{"compound": "a-SiO2-coated a-InGaZnO4", "system": "Zn atom (bonded to 4 O at 1.95 to 2.19 Å and 1 Cl at 2.38 Å; bonded to the added Cl; 2.2 Å into the amorphous InGaZnO4 from the interface) at an O vacancy with added Cl (charge +1; 3.3 Å into the amorphous InGaZnO4 from the interface) in a stack", "method": "PBEsol ΔSCF on HSE06 geometries", "remark": "atoms' shifts narrowly missed their lab check; one small model of the interface; includes a wider rearrangement of the stack", "core-level Zn 2p binding-energy shift (relative to the same atom without the defect) [eV]": 0.68, "initial-state part of the Zn 2p shift (relative to the same atom without the defect) [eV]": 0.69, "final-state (screening) part of the Zn 2p shift (relative to the same atom without the defect) [eV]": -0.01}
{"compound": "P_Ti in a-Ru50Ti50", "system": "site average", "method": "DFT (r2SCAN)", "remark": "not checked against measurements; a learned potential made the glass; only 1 site gave a value", "substitution energy (against bulk P and bulk Ti) [eV]": -0.62}
{"compound": "clean cobalt (0001) surface", "system": "ordered monolayer of the alkyne C8H6 (R-C≡CH → RCC* + ½ H2, R = phenyl), 4.76 molecules/nm², 2 per cell", "method": "r²SCAN+rVV10 on rev-vdW-DF2 geometries", "remark": "this kind of calculation missed its lab check; such changes were mostly too negative", "change in work function on coating [eV]": -1.39}
{"compound": "hafnium zirconate (HfZrO4)", "space_group": "No. 7", "system": "vacancy–Si defect pair (V_O–Si_Hf), on the O sublattice with 2 Hf and 1 Zr neighbours, average bond length 2.11 Å, total magnetization 0 μB for q = +2 and 1 μB for q = +1", "method": "DD-r²SCAN", "remark": "one charge is never the lowest (negative U); the host also self-traps holes; such values missed their lab check", "vertical emission energy if radiative (hole capture at charge +1) [eV]": 3.24, "vertical photoionization energy (hole release from charge +2) [eV]": 5.77}
{"compound": "reaction MoH2(EtCp)2* → MoH2(cyclo[C(CHCH3)CHCHCHCH])(EtCp)* + H* on Mo(110) precovered with 9.1 H per nm²", "system": "simulation cell of 1.75 nm² in the surface plane", "method": "rev-vdW-DF2", "remark": "this method missed its lab check on clean surfaces' barriers; an adsorbate's ring lies on the surface, and has nearly left its metal", "activation barrier from the adsorbed reactant [eV]": 0.64}
{"compound": "hexagonal La2O3", "space_group": "P-3m1", "system": "Ge on La's site next to interstitial H, charge +1, spin 1/2, about Cs symmetry, nucleus: O with 1 Ge at 1.88 Å and 3 La at 2.52 to 2.60 Å, 1.88 Å from the atom with the most spin", "method": "hybrid DFT (HSE06)", "remark": "this charge is never the stable one", "isotropic ¹⁷O hyperfine coupling a [MHz]": -88.4, "axial ¹⁷O hyperfine coupling b (A∥ = a + 2b) [MHz]": -18.0, "quadrupole coupling eQVzz/h of ¹⁷O [MHz]": -4.85, "field-gradient asymmetry η": 0.09, "net spin on the atom (in its Voronoi cell) [electrons]": 0.122, "net s spin on the atom (in its PAW sphere) [electrons]": 0.010}
{"compound": "amorphous indium-zinc oxide (1:2 In:Zn)", "system": "Zn atom (neighbours O at 1.99, 1.99, 1.99 and 2.07 Å; H at 1.78 Å; nearest metal Zn at 2.93 Å; 1.78 Å from the defect) at an O vacancy with one H 2.9 Å away (charge -1; as H on metal; the missing O was bonded to 1 In and 3 Zn; the metals nearest to the vacant site are Zn at 1.5 Å, Zn at 1.6 Å, Zn at 1.9 Å, In at 2.7 Å and In at 2.9 Å)", "method": "HSE06 ΔSCF on r²SCAN geometries", "remark": "not checked against measurements; a learned potential made the glass; metals trap two of the electrons, and in HSE06 such forms are almost never as stable as charge +1; without the cell's charged background, about 0.2 eV higher per unit of positive charge", "core-level Zn 2p binding-energy shift (relative to its element's mean in the defect-free film) [eV]": -0.16}
{"compound": "sapphire (aluminium oxide)", "system": "H–C defect pair (H_i–C_O), total magnetic moment 1 μB for q = 0 and 0 μB for q = -1", "method": "HISS + one-dimensional multiphonon theory with HSE06 coupling", "remark": "from an extrapolated curve; other routes probably dominate; depends on where the coupling is taken; such values missed their lab check badly, and real capture can be far faster", "direct multiphonon capture cross-section at 300 K (hole capture at charge -1) [cm²]": 1.3e-23}
{"compound": "the reaction Rh(acac)(cod)* → Rh(CH3C(O)CHC(CH2)O)(cod)* + H* on Rh(111) precovered with 5.1 O per nm²", "system": "1.57 nm² cell, acac: acetylacetonate, cod: 1,5-cyclooctadiene", "method": "r²SCAN+rVV10//rev-vdW-DF2", "remark": "the same calculation in rev-vdW-DF2 missed its lab check on clean surfaces' barriers; any barrier to entering the layer is left out; the slab's lower magnetic state isn't used", "energy of the transition state relative to the gas-phase reactant [eV]": -2.09}
{"compound": "Si-H bond cleavage in SiH(SiH3)2-H (Si cluster model) by aqueous HF", "system": "associative pathway, 2 additional explicit waters, etchant concentration 1 mol/L", "method": "PBE0-D3(BJ)/SMD//B3LYP-D4", "remark": "this method missed its lab check", "Gibbs energy barrier at 25 °C (largest rise from the reactants or any minimum reached first) [kJ/mol]": 115.5, "log10 of the Eyring rate per bond in s⁻¹ (25 °C, 1 mol/L of etchant)": -7.4}
{"compound": "(10-14) FeCl2", "system": "reaction Fe(NH3)* + NH3(g) → Fe(NH3)2* at a top Fe atom (originally bonded to 5 Cl), lateral cell area of 1.50 nm²", "method": "RPBE//r²SCAN+rVV10", "remark": "not checked against measurements; its electronic state is in doubt", "reaction energy of the ligand's uptake [eV]": -0.30}
{"compound": "Zn2SnO4 (P4122) with 25% of the Sn sites occupied by Si (3.1×10²¹ cm⁻³)", "system": "periodic dopants in charge state q = 0, undoped lattice parameters from r2SCAN, w/o SOC", "method": "HSE06 on r²SCAN geometries", "remark": "this method missed its lab check; other states lie between the host-like edges", "theoretical change in the band gap on doping (between the host-like band edges) [eV]": -0.011}
{"compound": "strontium difluoride (SrF2)", "space_group": "No. 225", "system": "fluorite structure, uniaxial tension along [110], all other stress components relaxed", "method": "DFT (r2SCAN)", "remark": "past the first instability in r2SCAN", "stiffness of the softest long-wavelength acoustic wave (at 15% tensile strain) [GPa]": 7.2, "stiffness of the softest long-wavelength acoustic wave (at 17.5% tensile strain) [GPa]": 0.2, "stiffness of the softest long-wavelength acoustic wave (at 20% tensile strain) [GPa]": -6.7}
{"compound": "wurtzite zinc(II) oxide", "space_group": "No. 186", "system": "vacancy–Ag defect pair (V_O–Ag_Zn), ground-state structure at each charge state q", "method": "DD-r²SCAN", "remark": "not checked against measurements", "lowest principal value of the elastic dipole (positive if it expands the crystal) (charge -1, Fermi level at the valence band top) [eV]": -4.4, "middle principal value of the elastic dipole (positive if it expands the crystal) (charge -1, Fermi level at the valence band top) [eV]": -4.2, "highest principal value of the elastic dipole (positive if it expands the crystal) (charge -1, Fermi level at the valence band top) [eV]": -2.6}
{"compound": "interfacial N-vacancy–F complex in the coherently strained Al0.25Ga0.75N/GaN(0001) heterostructure", "system": "1.6 Å deep in GaN, interface 1, Ga-face (0001) GaN/Al0.25Ga0.75N", "method": "hybrid DFT (HSE06)", "remark": "one site in one model; not checked against measurements", "binding energy (positive if bound) relative to interstitial F 5.1 Å into the GaN (Fermi level at the VBM of GaN) [eV]": 7.03}
{"compound": "tetragonal BaTiO3", "space_group": "P4mm", "system": "Cd on Ba's site", "method": "DFT (r2SCAN)", "remark": "the perfect host is probably unstable at 0 K", "Bader charge of the Cd atom (defect charge +2) [e]": 1.38, "Bader charge of the Cd atom (defect charge 0) [e]": 1.36}
{"compound": "aqueous oxidation of the Si-H bond of SiH2(CH3)-H (a cluster model of hydrogen-rich SiC or SiCO) by H2O2", "system": "pathway other than the lowest located, oxidation via two or more elementary steps, 3 additional waters treated explicitly, 1 molar etchant", "method": "ωB97M-V/SMD//B3LYP-D4", "remark": "this method missed its lab check", "Gibbs energy barrier at 25 °C (largest rise from the reactants or any minimum reached first) [kJ/mol]": 145.8}
{"compound": "β-Si3N4(0001) (NH2: 6.0/nm², NH: 6.0/nm²)", "system": "reaction N-H* + Si(OMe)4 → N-Si(OMe)3* + MeOH (first ligand exchange), periodic cell with a 1.50 nm² cross section", "method": "HSE06-D3(BJ)//r²SCAN+rVV10", "theoretical gap of the thin slab with its surface states (before the step) [eV]": 4.14, "highest occupied level of the slab (before the step, relative to vacuum) [eV]": -4.87, "lowest unoccupied level of the slab (before the step, relative to vacuum) [eV]": -0.73, "theoretical gap of the thin slab with its surface states (at the transition state) [eV]": 4.23, "theoretical gap of the thin slab with its surface states (after the step, with any gaseous product gone) [eV]": 4.17, "highest occupied level of the slab (after the step, with any gaseous product gone, relative to vacuum) [eV]": -4.95}
{"compound": "amorphous SiO2 with 4.1 OH per nm²", "system": "band of the antisymmetric Si-O stretch of O bonded to two Si (one mode per cell) at the reacting site after the step O-H* + SiH3(NiPr2) → O-SiH3* + HNiPr2, 1.5 nm² cell", "method": "r²SCAN+rVV10", "remark": "one small patch, and a learned potential made the glass; the product may have lower forms", "mean length of the stretching bonds [Å]": 1.622, "Cartesian force constant between the bond's two atoms (along the bond) [eV/Å²]": 26.7}
{"compound": "alpha-germanium", "system": "divacancy (V2) (V_Ge–V_Ge), total magnetic moment 2 μB for q = -2 and 1 μB for q = -3", "method": "hybrid DFT (HSE06)", "remark": "the spin is unsure; a lower electronic state was found; less sure for a partly filled level; from an extrapolated curve; such barriers missed their lab check, and real ones can be far lower", "classical capture barrier from the configuration-coordinate curves (electron capture at charge -2) [eV]": 0.23, "classical capture barrier from the configuration-coordinate curves (hole capture at charge -3) [eV]": 1.25}
{"compound": "AlN(10-10), with one NH2 on each top Al and one H on each top N", "system": "surface N atom (bonded to 3 H and Al; donating an H bond to N, donating an H bond to O; 0.1 Å above the adsorbate-free surface's top heavy atom) beside reacted acetic acid (split into C2H3O2 (with no bond to the surface) and H (on N)), coverage 1.08 per nm²", "method": "PBEsol ΔSCF on r²SCAN+rVV10 geometries", "remark": "its lab check passed, but had no case like this; other products may be lower", "core-level N 1s binding energy (from the vacuum level of the adsorbate-free surface, calibrated to one measured line) [eV]": 403.72, "core-level N 1s binding-energy shift (relative to the substrate's own line) [eV]": 2.78}
{"compound": "bulk MnCl2", "space_group": "R-3m", "system": "etch reaction MnCl2(s) + 2 HNMe2(g) → Mn(NMe2)2(g) + 2 HCl(g)", "method": "ωB97M-V//r²SCAN+rVV10", "remark": "only r2SCAN+rVV10 has a lab check's verdict", "overall reaction energy per atom removed [eV]": 5.40}
{"compound": "quartz-type germanium oxide", "system": "Mg replacing Ge, charge +1, spin 3/2, about C2 symmetry, nucleus: O with 2 Ge at 1.73 to 1.75 Å, 2.68 Å from the atom with the most spin, mean of 2 alike", "method": "r²SCAN on HSE06 geometries", "remark": "a lower, rearranged state exists; the ground state is unsure", "quadrupole coupling eQVzz/h of ¹⁷O [MHz]": -6.68, "net spin on the atom (in its Voronoi cell) [electrons]": 0.071}
{"compound": "reaction Ru(EtCp)2* → Ru(EtCp)* + (EtCp)* on Ru(10-15) precovered with 5.9 NH per nm²", "system": "simulation cell of 1.69 nm² in the surface plane", "method": "harmonic transition-state theory on r²SCAN+rVV10//rev-vdW-DF2", "remark": "the same calculation in rev-vdW-DF2 missed its lab check on clean surfaces' barriers; the barrier may be too high, as the path starts above the reactants' lowest state; the layer rearranges into a higher form than its reference, and a lower one may exist; the search may have missed a lower arrangement of the layer; may be too fast, as any rise to the separated fragments isn't counted", "log10 of the reaction probability per collision from the gas (300 °C, if the layer doesn't block it)": 0.0}
{"compound": "zinc-blende indium(III) phosphide", "space_group": "No. 216", "system": "H–N defect pair (H_i–N_P), charge 0, spin 1/2, about C3v symmetry, nucleus: N with 1 H at 1.03 Å and 3 In at 2.23 Å, part of the defect, 3.35 Å from the atom with the most spin", "method": "DD-PBE0 on HSE06 geometries", "isotropic ¹⁴N hyperfine coupling a [MHz]": 55.6, "axial ¹⁴N hyperfine coupling b (A∥ = a + 2b) [MHz]": 3.00, "quadrupole coupling eQVzz/h of ¹⁴N [MHz]": 0.12, "net spin on the atom (in its Voronoi cell) [electrons]": 0.059}
{"compound": "Al-N bond breaking by H3PO4(aq) in AlN modeled as an AlF2(H2O)-NHAl(OH)2(H2O) cluster", "system": "3 additional explicit water molecules, 1 M etchant, pathway in which the metal first binds the incoming group", "method": "ωB97M-V/SMD//B3LYP-D4", "remark": "this method missed its lab check; includes the metal's uptake of water; the metal may hold too few waters; forms with a further bridge, which can be much lower, were left out", "Gibbs energy of the reactant complex relative to the separated reactants (25 °C) [kJ/mol]": -29.6, "Gibbs energy of the first transition state relative to the separated reactants (Al-O forms, 25 °C) [kJ/mol]": -15.5, "Gibbs energy of the intermediate relative to the separated reactants (with the bond whole and a new group other than water on the metal, 25 °C) [kJ/mol]": -52.8, "Gibbs energy of the product complex relative to the separated reactants (25 °C) [kJ/mol]": -109.9}
{"compound": "diffusion of the pair of substitutional S and a vacancy on Ni sites in bulk NiAl", "method": "RPBE", "remark": "the same calculation in r2SCAN missed its lab check", "migration barrier [eV]": 2.48}
{"compound": "amorphous 3:2:1 indium-gallium-zinc oxide", "system": "Ga atom (bonded to 4 O; 3.71 Å from the defect) at interstitial H (charge +1; as a hydroxyl; nearest metals Zn at 2.4 Å, In at 2.6 Å, Zn at 2.8 Å, Ga at 3.2 Å and Ga at 3.4 Å)", "method": "DFT (r2SCAN)", "remark": "not checked against measurements; a learned potential made the glass; without the cell's charged background, about 0.2 eV higher per unit of positive charge; with the core hole its sign may differ", "initial-state Ga 1s binding-energy shift (relative to its element's mean in the defect-free film) [eV]": 0.49, "initial-state Ga 1s binding-energy shift (relative to the same atom without the defect) [eV]": 0.01}
{"compound": "additional B atom in a-WN", "system": "avg. over cells, w/o ZPE", "method": "DFT (r2SCAN)", "remark": "not checked against measurements; a most stable site has a host atom moved to another place, and a lower one may have been missed; a learned potential made the glass", "solution energy at the most stable site (per atom, from α-rhombohedral B) [eV]": -1.13}
{"compound": "amorphous gallium-zinc oxide (5:1 Ga:Zn)", "system": "O atom (neighbours Ga at 1.80 Å (which has 3 O), Ga at 1.91 Å (5 O), Ga at 1.95 Å (5 O); 3.27 Å from the defect) at an O vacancy holding one H (charge 0; as H on metal; the missing O was bonded to 2 Ga and 1 Zn; nearest metals Ga at 1.6 Å, Ga at 1.9 Å, Zn at 2.3 Å, Ga at 3.0 Å and Ga at 3.3 Å)", "method": "HSE06 on r²SCAN geometries", "remark": "not checked against measurements; a learned potential made the glass; this form is never the stable one in HSE06", "isotropic ¹⁷O hyperfine coupling [MHz]": -42.1, "principal ¹⁷O hyperfine value (smallest in size) [MHz]": -31.5, "principal ¹⁷O hyperfine value (middle in size) [MHz]": -32.3, "principal ¹⁷O hyperfine value (largest in size) [MHz]": -62.5}
{"compound": "bare NiSi(010), in the setting Pnma, whose b is the shortest axis", "system": "C atom (bonded to H and 2 C; one of 2 alike) of intact adsorbed RuCp2, coverage 0.89 per nm²", "method": "RPBE ΔSCF on r²SCAN+rVV10 geometries", "remark": "not checked against measurements; the thin slab distorts; the surface is metastable, as it has a lower form; partly dissociated, with a bond stretched by over 18%", "core-level C 1s binding-energy shift (relative to C bonded to H, 2 C and Ru in gaseous RuCp2, after adding the adsorbate-free surface's work function) [eV]": -1.32}
{"compound": "zinc-blende gallium(III) arsenide", "space_group": "No. 216", "system": "Pt replacing Ga, charge +1, spin 1, about Cs symmetry, nucleus: Ga with 4 As at 2.44 to 2.47 Å, 4.04 Å from the atom with the most spin, mean of 3 alike", "method": "DD-PBE0 on HSE06 geometries", "remark": "the ground state is unsure; sensitive to the k-mesh; rough, as it's sensitive to the k-mesh; the isotropic part lacks core polarization", "isotropic ⁶⁹Ga hyperfine coupling a [MHz]": 40.7, "axial ⁶⁹Ga hyperfine coupling b (A∥ = a + 2b) [MHz]": 3.41}